Simulation summary

According to r2SCAN+rVV10, the reaction AsH3(g) → AsH2* + H* (dissociative adsorption; AsH2 goes to the Si adatom and H to the Si rest atom) at an adatom and the nearest rest atom (bare Si and bare Si) on 2×2 adatom structure of clean Si(111) (slab model with a 1.54 nm² lateral cell) has a R(As-Si) in the transition-state geometry, new bond of 2.57 Å, a R(H-Si) in the transition-state geometry, new bond of 2.21 Å, a TS bond length of the As–H bond that is cleaved of 1.61 Å and a lower bound on ν‡ (imaginary mode, absolute value) of 79 cm⁻¹.